Simulation summary

Compound, Symmetry, Method, Remark, Magnetic moment [μB per atom]
B2 MnNi, Pm-3m, r2SCAN, -, 2.4
ErNbN2, P63/mmc, r2SCAN+rVV10, 4f moments left out, 0.0
Ca3InN, Pm-3m, r2SCAN, -, 0.0
Ta3Mo2Os, Cmmm, r2SCAN, -, 0.0
Sr2BeO3, Cmce, r2SCAN, -, 0.0
AgCdAlTe3, Cc, r2SCAN+rVV10, -, 0.0
Nb4VS8, P63/mmc, r2SCAN+rVV10, the magnetic order is undecided, 0.1
BaSiO3, Pnma, r2SCAN+rVV10, -, 0.0
rock salt YS, Fm-3m, r2SCAN, -, 0.0
Ba2GeAs2, P21/c, r2SCAN, -, 0.0
Tl3HoS3, P21/m, r2SCAN+rVV10, 4f moments left out, 0.0
alpha-Li3BN2, -, r2SCAN, -, 0.0
ordered Ba1.5Ca0.5PCl, Cm, r2SCAN+rVV10, -, 0.0
MnGa2, P-1, r2SCAN, -, 0.0
perovskite DyGaO3, -, r2SCAN+U, 4f moments left out, 0.0
AgPdO2, P2/m, r2SCAN+rVV10, -, 0.0
Zr4NbTe4, I4/m, r2SCAN+rVV10, -, 0.0
Mg2Ir12Si7, P-6, r2SCAN, -, 0.0
Tm2In3, P4/m, r2SCAN, 4f moments left out, 0.0
orthorhombic MnCoSi, Pnma, r2SCAN, -, 1.3
ordered Mg0.75Zn0.25O, Pm-3m, r2SCAN, -, 0.0
PdAg4Au4, I4/mmm, r2SCAN, -, 0.0
LaIrSn, P-62m, r2SCAN, -, 0.0
V2Mn3Ga, P-3m1, r2SCAN, -, 0.7
AsTe2, P-3m1, rev-vdW-DF2, -, 0.0
Y3ScO6, R-3, r2SCAN, -, 0.0
Fe8Pt, I4/mmm, r2SCAN, -, 2.5
Mg2RuO4, P4122, r2SCAN, -, 0.0
wurtzite GaN, -, r2SCAN+rVV10, -, 0.0
LiAlTiO4, Imma, r2SCAN, -, 0.0
Zr3Te2, I4/mmm, r2SCAN+rVV10, -, 0.0
ordered ScTe0.5S0.5, R3m, r2SCAN, -, 0.0